Computed values

| Formula | System | Method | Remark | Result |
|---|---|---|---|---|
| interstitial In atom in the vicinity of the a-HfO2/a-In3GaZn2O8 interface | interface 1, 0.5 Å into a-HfO2, charge +3: bonded to 5 O, charge +1: bonded to 5 O + 1 Zn | HISS | one site in one model; one charge is only metastable; includes a wider rearrangement of the stack; the defect moves or rebonds away from this site; the same calculation in HSE06 missed its lab check | (+3/+2) charge transition level above the VBM of amorphous In3GaZn2O8 3.91 eV |
| near-interface C_O in an a-Al2O3/a-In3GaZn2O8 stack | 0.3 angstroms inside the Al2O3 (amorphous) from interface 1 | r²SCAN | one site in one model; one charge is only metastable; includes a wider rearrangement of the stack; the same calculation in HSE06 missed its lab check | (+4/+3) charge transition level above the VBM of amorphous In3GaZn2O8 2.93 eV; (+4/-2) charge transition level above the VBM of amorphous In3GaZn2O8 1.88 eV; (+2/+1) charge transition level above the VBM of amorphous In3GaZn2O8 2.82 eV; (+1/0) charge transition level above the VBM of amorphous In3GaZn2O8 1.40 eV; (0/-1) charge transition level above the VBM of amorphous In3GaZn2O8 2.06 eV |